Hf2ZrTiO8 in I-4 / WC (remark: doubtful: the cell and its end members may not have kept one structure) / enthalpy of mixing ΔH_mix from the I41/a end members HfZrO4 and HfTiO4 3.803 meV per atom